DFT results

With r2SCAN+rVV10, we obtain for (Sr, Sn)-codoped AlN in the rocksalt structure (4.17% and 4.17% of cation sites, respectively) (no applied stress, one SQS realization with cell contents Al$_{44}$Sr$_2$Sn$_2$N$_{48}$) (remark: this method missed its lab check) a ΔE relative to wurtzite of 404.2 meV per formula unit.

Calculations on (Ca, Si)-codoped AlN in the rocksalt structure (16.7% and 16.7% of cation sites, respectively) (no applied stress, one SQS realization with cell contents Al$_{32}$Ca$_8$Si$_8$N$_{48}$) with r2SCAN+rVV10 (remark: this method missed its lab check) yield a ΔE relative to wurtzite of 416.8 meV per formula unit.

With HSE06 on r2SCAN+rVV10 geometries, we obtain for layered hexagonal (held flat) Ga0.75Sc0.25N with In on 4.17% of the cation sites (stress-free, one quasi-random Ga34Sc12In2N48 cell) (remark: not checked against measurements) a ΔE relative to wurtzite of 275.0 meV per formula unit.

With DFT-LDA, we obtain for ZB AlN containing 25% calcium and 25% silicon (cation basis) (no applied stress, one SQS realization with cell contents Al$_{24}$Ca$_{12}$Si$_{12}$N$_{48}$) (remark: not checked against measurements) a ΔE relative to wurtzite of 109.9 meV per formula unit.

Calculations on zinc blende Al0.83Sc0.17N with Ga on 50% of the cation sites (stress-free, one quasi-random Ga24Al16Sc8N48 cell) with DFT-LDA (remark: not checked against measurements) yield a ΔE relative to wurtzite of 42.7 meV per formula unit.

With HSE06 on r2SCAN+rVV10 geometries, we obtain for zinc blende AlN doped with 50% Er on the cation sites (no applied stress, one SQS realization with cell contents Al$_{24}$Er$_{24}$N$_{48}$) (remark: not checked against measurements) a ΔE relative to wurtzite of 159.3 meV per formula unit.

With r2SCAN+rVV10, we obtain for rock salt Al0.83Sc0.17N with Lu on 4.17% of the cation sites (stress-free, one quasi-random Al38Sc8Lu2N48 cell) (remark: this method missed its lab check) a ΔE relative to wurtzite of 224.1 meV per formula unit.

With DFT (PBEsol), we obtain for rock salt-type Al$_{0.67}$Sc$_{0.33}$N:Ga (25% of cations) (no applied stress, one SQS realization with cell contents Al$_{20}$Sc$_{16}$Ga$_{12}$N$_{48}$) (remark: the same calculation in r2SCAN+rVV10 missed its lab check) a ΔE relative to wurtzite of 151.2 meV per formula unit.

Calculations on rock salt-type AlN:Cr (4.17% of cations) (no applied stress, one SQS realization with cell contents Al$_{46}$Cr$_2$N$_{48}$) with DFT (PBEsol) (remark: the same calculation in r2SCAN+rVV10 missed its lab check) yield a ΔE relative to wurtzite of 132.4 meV per formula unit.

Calculations on ZB GaN containing 25% calcium and 25% hafnium (cation basis) (no applied stress, one SQS realization with cell contents Ga$_{24}$Ca$_{12}$Hf$_{12}$N$_{48}$) with DFT (PBEsol) (remark: not checked against measurements) yield a ΔE relative to wurtzite of 98.3 meV per formula unit.

Calculations on GaN:Sc (20.8 cat%), layered hexagonal structure with the layers fixed flat (no applied stress, one SQS realization with cell contents Ga$_{38}$Sc$_{10}$N$_{48}$) with DFT (PBEsol) (remark: not checked against measurements) yield a ΔE relative to wurtzite of 283.0 meV per formula unit.

With HSE06 on r2SCAN+rVV10 geometries, we obtain for the planar-constrained layered hexagonal phase of GaN with 4.17% of the cations replaced by Be and 4.17% of the anions by O (no applied stress, one SQS realization with cell contents Ga$_{46}$Be$_2$N$_{46}$O$_2$) (remark: not checked against measurements) a ΔE relative to wurtzite of 465.6 meV per formula unit.